Mg2RhBi5 in No. 63 was studied in r2SCAN+rVV10, where its worst-axis resistivity scaling figure of merit ρ_0 × λ equals 39.1 ×10⁻¹⁶ Ω m². Pu2Rh3Al in R-3m was studied in r2SCAN meta-GGA, where its worst-axis resistivity scaling figure of merit ρ_0 × λ equals 22.7 ×10⁻¹⁶ Ω m². Within r2SCAN meta-GGA, SrCu2Al2 in No. 129 is found to have a worst-axis resistivity scaling figure of merit ρ_0 × λ of 20.7 ×10⁻¹⁶ Ω m². Within r2SCAN meta-GGA, Zr4SiC2S in No. 187 is found to have a worst-axis resistivity scaling figure of merit ρ_0 × λ of 39.7 ×10⁻¹⁶ Ω m². Sr2LaPd4Sn3 in No. 115 was studied in r2SCAN meta-GGA, where its worst-axis resistivity scaling figure of merit ρ_0 × λ equals 73.7 ×10⁻¹⁶ Ω m². Within r2SCAN meta-GGA, YGa6Al in No. 123 is found to have a worst-axis resistivity scaling figure of merit ρ_0 × λ of 12.0 ×10⁻¹⁶ Ω m². Within r2SCAN meta-GGA, LaNi2Al in No. 59 is found to have a worst-axis resistivity scaling figure of merit ρ_0 × λ of 37.0 ×10⁻¹⁶ Ω m². Within r2SCAN meta-GGA, LaIrCuSi2 in I-4m2 is found to have a worst-axis resistivity scaling figure of merit ρ_0 × λ of 18.4 ×10⁻¹⁶ Ω m². In8SnBi6 in No. 148 was studied in r2SCAN+rVV10, where its worst-axis resistivity scaling figure of merit ρ_0 × λ equals 22.9 ×10⁻¹⁶ Ω m². Within r2SCAN meta-GGA, Ti4CuO2 in No. 63 is found to have a worst-axis resistivity scaling figure of merit ρ_0 × λ of 18.6 ×10⁻¹⁶ Ω m². Mg3Ir2Ga9 in No. 71 was studied in r2SCAN meta-GGA, where its worst-axis resistivity scaling figure of merit ρ_0 × λ equals 37.3 ×10⁻¹⁶ Ω m². Within r2SCAN meta-GGA, BaPdScS3 in No. 63 is found to have a worst-axis resistivity scaling figure of merit ρ_0 × λ of 104 ×10⁻¹⁶ Ω m². Mg5PtAu2 in No. 55 was studied in r2SCAN meta-GGA, where its worst-axis resistivity scaling figure of merit ρ_0 × λ equals 13.3 ×10⁻¹⁶ Ω m². SrRh6P4 in P-6m2 was studied in r2SCAN meta-GGA, where its worst-axis resistivity scaling figure of merit ρ_0 × λ equals 19.3 ×10⁻¹⁶ Ω m². Within r2SCAN+rVV10, Ba3Ce2PaP6 in C2/m is found to have a worst-axis resistivity scaling figure of merit ρ_0 × λ of 484 ×10⁻¹⁶ Ω m² and a degree of transport spin polarisation of 100 %. SrPd2Bi2 in No. 12 was studied in r2SCAN+rVV10, where its worst-axis resistivity scaling figure of merit ρ_0 × λ equals 19.4 ×10⁻¹⁶ Ω m². Within r2SCAN meta-GGA, Ti4NbMn5 in No. 123 is found to have a worst-axis resistivity scaling figure of merit ρ_0 × λ of 29.4 ×10⁻¹⁶ Ω m² and a degree of transport spin polarisation of -35 %. Within r2SCAN meta-GGA, La5ZnIn4 in P4/mmm is found to have a worst-axis resistivity scaling figure of merit ρ_0 × λ of 34.0 ×10⁻¹⁶ Ω m² and a degree of transport spin polarisation of 1 %. La3Pd9PtB2 in No. 164 was studied in r2SCAN meta-GGA, where its worst-axis resistivity scaling figure of merit ρ_0 × λ equals 31.7 ×10⁻¹⁶ Ω m². SrAgGa3 in I-4m2 was studied in r2SCAN meta-GGA, where its worst-axis resistivity scaling figure of merit ρ_0 × λ equals 15.3 ×10⁻¹⁶ Ω m². Mg2RuGa3 in No. 63 was studied in r2SCAN meta-GGA, where its worst-axis resistivity scaling figure of merit ρ_0 × λ equals 19.9 ×10⁻¹⁶ Ω m². Ni4PdPt3 in No. 99 was studied in r2SCAN meta-GGA, where its worst-axis resistivity scaling figure of merit ρ_0 × λ equals 12.9 ×10⁻¹⁶ Ω m² and its degree of transport spin polarisation equals 41 %. Within r2SCAN meta-GGA, W3B2 in P4/mbm is found to have a worst-axis resistivity scaling figure of merit ρ_0 × λ of 10.1 ×10⁻¹⁶ Ω m². Within r2SCAN meta-GGA, LaAu2GaAl in P4/nmm is found to have a worst-axis resistivity scaling figure of merit ρ_0 × λ of 16.9 ×10⁻¹⁶ Ω m².